Simulation summary

full matrix elements in PBEsol, on HSE06's bands run on O₄SiZr (I4₁/amd), carriers: electrons finished: full-matrix-element electron mobility = 5 cm²/Vs
full matrix elements in PBEsol, on HSE06's bands run on Ag2BeSnS4 (I-42m) finished: full-matrix-element electron mobility = 430 cm²/Vs